Calculated properties

Q: What does RPBE on r²SCAN geometries give for vacancy-mediated rhodium diffusion in Ta2N (space group P-31m) (on Ta's site, paired with a vacancy of Ta, rich limits set by the pure elements or spontaneous vacancies, ignoring other compounds) (remark: the same calculation in r2SCAN missed its lab check; diffusion in real samples may be far faster)?
A: The activation energy for diffusion including vacancy formation in the tantalum-rich limit is 4.95 eV and the activation energy for diffusion including vacancy formation in the nitrogen-rich limit is 3.78 eV.

Task: estimate the optB86b-vdW on r²SCAN geometries result for Y migration by the vacancy mechanism in RhSi (space group Pnma) (on Rh's site, paired with a vacancy of Rh, axes b < a < c, rich limits set by the pure elements or spontaneous vacancies, ignoring other compounds) (remark: the same calculation in r2SCAN missed its lab check; may not be converged with the cell's size; an upper bound; diffusion in real samples may be far faster).
Answer: activation energy for diffusion including vacancy formation in the rhodium-rich limit 3.69 eV and activation energy for diffusion including vacancy formation in the silicon-rich limit 2.12 eV

Task: estimate the RPBE on r²SCAN geometries result for Os migration by the vacancy mechanism in NiSi2 (space group Fm-3m) (on Ni's site, paired with a vacancy of Ni, rich limits set by the pure elements or spontaneous vacancies, ignoring other compounds) (remark: the same calculation in r2SCAN missed its lab check; diffusion in real samples may be far faster).
Answer: activation energy for diffusion including vacancy formation in the nickel-rich limit 6.15 eV and activation energy for diffusion including vacancy formation in the silicon-rich limit 5.21 eV

Q: What does DFT (r2SCAN) give for vacancy-mediated copper diffusion in Al (space group Fm-3m) (on Al's site, paired with a vacancy of Al) (remark: this method missed its lab check on differences between solutes)?
A: The intrinsic diffusion activation energy (equilibrium vacancies) is 1.38 eV and the activation energy of diffusion at a fixed vacancy concentration is 0.65 eV.